{"compound": "potassium cobalt oxide (KCoO2)", "space_group": "P63/mmc", "method": "r2SCAN+U", "enthalpy of formation [eV per atom]": -1.4}
{"compound": "TlNb8Hf4Si12Sb8Te4", "space_group": "Cm", "method": "r2SCAN+rVV10", "remark": "with spin-orbit coupling", "decomposition energy ΔEd (compound minus competing phases) [meV per atom]": 31}
{"compound": "TiNdSbO6", "space_group": "P-1", "system": "gap: HSE06, wavelength: 589, thickness: 500", "method": "r2SCAN with independent particles and HSE06's gap", "difference in optical absorption threshold between polarizations [eV]": 0.23, "optical absorption coefficient α at 589 nm [per μm]": 0.00, "photovoltaic efficiency limit for an absorber thickness of 500 nm [%]": 0.0, "high-frequency dielectric constant ε∞ in the independent-particle approximation": 4.01, "Abbe value": 30.9}
{"compound": "cesium gallium carbide (Cs3Ga3C16)", "space_group": "P6/mmm", "method": "r2SCAN+rVV10", "volume per atom [Å³/atom]": 17}
{"compound": "intermetallic Nb3GaAl8", "space_group": "Immm", "method": "DFT (PBEsol)", "K0 [GPa]": 134}
{"compound": "intermetallic LaTl7", "space_group": "Fm-3m", "method": "DFT (r2SCAN)", "volumetric mass density [g/cm^3]": 11.06, "decomposition energy ΔEd (compound minus competing phases) [meV per atom]": 31, "atomisation energy per atom [eV per atom]": 2.50, "density of states at the Fermi level [per eV per atom]": 0.51}
{"compound": "InSc15Fe7MgS32", "space_group": "R3m", "method": "DFT (r2SCAN)", "enthalpy of formation [eV per atom]": -1.7}
{"compound": "SrNa2TeI2", "space_group": "Ibam", "method": "r2SCAN+rVV10", "net magnetic moment μ [Bohr magnetons per atom]": 0.0}
{"compound": "Li11P4O16", "space_group": "P21/m", "method": "DFT (r2SCAN)", "volumetric mass density [g/cm^3]": 2.40, "decomposition energy ΔEd (compound minus competing phases) [meV per atom]": 40, "atomisation energy per atom [eV per atom]": 4.96}
{"compound": "Al2Be7P2S4Cl6", "space_group": "C222", "method": "hybrid DFT (HSE06)", "calculated bandgap energy [eV]": 4.0}
{"compound": "iron monosilicide(31-1) surface", "space_group": "C2/m", "method": "DFT (r2SCAN)", "surface energy [J/m2]": 1.9}
{"compound": "lanthanum nickel sulfide (La4NiS3)", "space_group": "P2/c", "method": "DFT (r2SCAN)", "shear modulus μ [GPa]": 27, "elastic modulus [GPa]": 72}
{"compound": "Sr3Cu2Ge3", "space_group": "Cmcm", "method": "DFT (r2SCAN)", "shear modulus μ [GPa]": 29, "elastic modulus [GPa]": 73}
{"compound": "Mg27Te23S4", "space_group": "F-43m", "method": "r2SCAN+rVV10", "K0 [GPa]": 41}
{"compound": "FeIr8", "space_group": "I4/mmm", "system": "(411) surface", "method": "DFT (r2SCAN)", "WF [eV]": 5.3}
{"compound": "AlTi3Na7K2As8", "space_group": "C2", "method": "DFT (PBEsol)", "volumetric mass density [g/cm^3]": 3.10, "decomposition energy ΔEd (compound minus competing phases) [meV per atom]": 88}